Simulation summary

r2SCAN gives the Σ13 (320)[001] symmetric tilt grain boundary in fcc Cu (pulled along its normal at 0 K with the lateral lattice held, 50-site bicrystal 3.6 Å across at its narrowest with boundaries 13 Å apart, 450 eV cutoff, strain counted from the clean bicrystal's length) a Cu–Cu separation of the most stretched neighbour pair at the critical strain (peak stress) of 3.29 angstrom, a radius of the largest void, to the nearest nucleus, at the highest stress of 2.2 angstrom and a largest lateral relative displacement of neighbouring atom pairs at maximum stress of 0.1 angstrom.